Computed values

## Zn segregated at the Σ3 (112)[1-10] symmetric tilt grain boundary in fcc Ir, substituting for Ir 3.7 Å from the boundary plane, one solute atom per 0.72 nm²
DFT-r2SCAN results
remark: this method missed its lab check
E_seg vs. substitutional solute in bulk Ir (E_seg < 0: segregation favored): -0.16 eV